orthorhombic PdSi (Pnma, no. 62), complex formed by the C interstitial and a vacancy on the Si sublattice; RPBE (remark: not checked against measurements; a lower pair with a displaced host atom isn't counted; only metastable, as the same atoms are lower as a pair); relative formation energy of C (most stable site = 0) under extreme Pd-rich conditions, at which a native defect forms at no energy cost: 0.21 eV; relative formation energy of C (most stable site = 0) under extreme Si-rich conditions, at which a native defect forms at no energy cost: 2.90 eV; formation energy relative to the most stable C site, at the midpoint of the chemical potential range: 1.56 eV
silicon at a Σ = 27 (115)[1-10] symmetrical tilt boundary in an fcc copper bicrystal, one solute atom per 1.00 nm²; GGA-PBEsol (remark: only its sign in r2SCAN was checked against measurements); effect of solute on work of separation, per solute atom, Rice-Wang (positive = cohesion-enhancing, negative = embrittling), without solute rearrangement to other surface sites: -0.08 eV
amorphous In-Ga-Zn oxide (In:Ga:Zn = 2:1:2), In atom (with a share of the trapped electrons; neighbours O at 2.16, 2.25, 2.28 and 2.31 Å; nearest metal Zn at 3.08 Å; 3.91 Å from the defect) at interstitial H (charge -1; as a hydroxyl; nearest metals In at 2.6 Å, In at 2.7 Å, Ga at 2.7 Å, In at 2.8 Å and In at 3.0 Å); LAK on r2SCAN geometries (remark: such values missed their lab check, which had only other elements; a learned potential made the glass; it may ionize in a larger cell; metals trap two of the electrons, and in HSE06 such forms are almost never as stable as charge +1; includes a lasting rearrangement of the glass); QCC C_Q for In-115: 197 MHz; quadrupolar asymmetry: 0.58
CaMgSi2O6 (amorphous), one N2 molecule, at one cell's bottleneck, in a ring of 2 Mg, 4 Si and 6 O atoms, centred 1.74 Å from the nearest atom of the undisturbed glass, closest contact N to Mg 2.38 Å; transition-state theory on r2SCAN+rVV10 (remark: not checked against measurements; a learned potential made the glass; bonds of the glass change; uncertain by an order of magnitude or more; a real film may be far more permeable); log10 of that cell's dilute-gas permeability in mol/(m s Pa) at 25 °C: -48.8; log10 of that cell's dilute-gas permeability in mol/(m s Pa) at 200 °C: -36.4; log10 of that cell's dilute-gas permeability in mol/(m s Pa) at 400 °C: -30.1; log10 of that cell's dilute-gas permeability in mol/(m s Pa) at 900 °C: -23.6